rhombohedral Ba2CuO2Br (R-3m, #166) was studied in HSE06, where its calculated electronic band gap equals 3.83 eV.